Task: estimate the r²SCAN+SOC result for a neutral Ta vacancy in ZrTaC2 [R-3m, #166] (32-atom cell, chemical potentials of the pure elements).
Answer: defect formation energy 5.8 eV